DFT results

HSE gives Ga2SeS2 (Imm2, #44) a theoretical band gap of 1.7 eV.